Calculated properties

a free-standing (111) film of 2 cation layers cut from cubic (Fm-3m) HfO2, bare by r²SCAN+rVV10 (remark: not checked against measurements) → cation interlayer distance d_1,2, counted from the surface and averaged over the two sides of the slab 2.828 Å
Y-doped wurtzite Al0.75Sc0.25N with Y on 16.7% of cation sites, (0001) film, in-plane biaxial strain -3%, a single quasi-random Al28Sc12Y8N48 configuration by LDA (remark: not checked against measurements) → low-frequency dielectric constant for E ⊥ c, clamped cell 10.62, static dielectric constant along c at fixed strain 13.26
TiO2(110) (rutile, fluorinated, terminal F: 5.2 nm⁻², bridging F: 5.2 nm⁻²), etch step *TiF2 + *O + HF(g) + HF(g) → *TiF2-F + *O-H + HF(g) (HF splitting its H-F bond over TiF2 and O, with a second HF as the proton's relay), site containing one Ti center with initial ligands O (1.86, 1.90, 1.90, 2.02 Å) and F (1.97, 1.97 Å), 1.15 nm² slab cell by transition-state theory on r²SCAN+rVV10 (remark: not checked against measurements; sensitive to the slab's thickness; the surface is metastable, as it has a lower form) → log10 of the surface reaction rate constant in s⁻¹ at 25 °C, from the adsorbed state -5.4, log10 of the surface reaction rate constant in s⁻¹ at 250 °C, from the adsorbed state 1.3, log10 of the surface reaction rate constant in s⁻¹ at 600 °C, from the adsorbed state 4.7
the aqueous cleavage of the Si-Si bond of SiF-Si across the dimer of a nine-atom cage cut from Si(100) and capped with H (a cluster model of silicon) by water, 3 further explicit waters, in pure water, direct path with no adduct by ωB97M-V/C-PCM//B3LYP-D4 (remark: this method missed its lab check; a lower path may exist) → maximum Gibbs energy rise from the reactants or any minimum to a later transition state at 25 °C 99.8 kJ/mol, log10 k (Eyring, per bond, k in s⁻¹, 25 °C, pure water) -4.7
α-quartz GeO2 (P3121), C on Ge's site, with the pure elements as reservoirs by rev-vdW-DF2 with HSE06 band edges (remark: not checked against measurements) → formation energy with the Fermi level at midgap 2.56 eV, stable charge state q at midgap EF 0.00 e
amorphous In-Ga oxide (In:Ga = 1:5), O atom (neighbours Ga at 1.86 Å (which has 3 O), In at 2.10 Å (6 O), In at 2.18 Å (5 O); 3.17 Å from the defect) at an O vacancy holding one H (charge 0; as H on metal; the missing O was bonded to 1 In and 2 Ga; nearest metals Ga at 1.8 Å, Ga at 2.0 Å, In at 2.1 Å, Ga at 3.6 Å and Ga at 3.6 Å) by r2SCAN (remark: a learned potential made the glass; it may ionize in a larger cell; this form is never the stable one in HSE06) → s contribution to the local spin moment in the PAW sphere 0.007 electrons, p-orbital spin population in the atom's PAW sphere 0.070 electrons
gas-phase reaction BH2N(CH3)2 → BN(CH3)2 + H2 by transition-state theory on r²SCAN-D4//PBE0-D3(BJ) with Lindemann falloff (remark: the same calculation in ωB97M-V missed its lab check on main-group rates) → base-10 logarithm of the reaction rate constant in s⁻¹ at 300 °C in N2 at 100 Pa -19.8
the gas-phase ion-pair formation e⁻ + SnH3(OSiMe3) → SnH2(OSiMe3)⁺ (rearranged) + H⁻ + e⁻ by r²SCAN-D4//ωB97X-D3(BJ) (remark: not checked against measurements) → thermochemical threshold at 0 K 8.85 eV
fluorine-functionalized amorphous Al2O3 at a coverage of 7.2 F/nm², reaction F* + HfCl4 → Cl* + HfFCl3, at a gas pressure of 10 Pa, in a 1.11 nm² simulation cell by transition-state theory on r²SCAN+rVV10 (remark: this method missed its lab check on sticking probabilities; a higher saddle may lie on the way; a lower path may exist; includes a rearrangement of the surface; one patch of a glass that a learned potential made; other bonds change too; the saddle may be that of another motion; the slab has a lower form; with estimated vibrations) → Arrhenius activation energy at 250 °C, relative to the adsorbed state 0.90 eV, log₁₀ of the Arrhenius prefactor for the surface reaction starting from the adsorbed state, in s⁻¹, at 250 °C 13.0, log10 k_fwd (k_fwd in s⁻¹, adsorbed reactant) at 250 °C 4.3
InGaZnO4 (amorphous), O atom (bonded to 1 In and 3 Zn at 1.97 to 2.13 Å), defect-free, melt-quenched sample 5 by HSE06 on r²SCAN geometries (remark: such values missed their lab check; a learned potential made the glass) → C_Q(¹⁷O) 1.00 MHz
amorphous SiO2 with 4.1 OH per nm², band of the umbrella of CH3 bonded to Si (3 modes per cell) at the reacting site after the step O-H* + SiMe3Cl → O-SiMe3* + HCl, 1.5 nm² cell by r²SCAN+rVV10 (remark: such values missed their lab check in r2SCAN+rVV10; one small patch, and a learned potential made the glass; the product may have lower forms) → intensity-weighted harmonic frequency ΣI_iω_i/ΣI_i 1267 cm-1, harmonic wavenumber after deuteration (H → D) 1008 cm-1
an isolated pair of neutral B and Cu atoms, lowest electronic state found, relative to the separate atoms by scalar-relativistic MP2 (remark: not checked against measurements) → interaction energy at a separation of 1.4 Å -0.024 eV, interaction energy at a separation of 1.5 Å -1.335 eV, interaction energy at a separation of 1.6 Å -2.057 eV